Compound & Symmetry & System & lab value & Functional & Conduction-band effective mass [m0] \\
\hline
zinc-blende GaP & F-43m & +0.8% biaxial strain in the (001) plane & unstrained GaP (zincblende, F-43m): electron mass = 0.35 m_e (X minimum) & PBEsol & 0.31 \\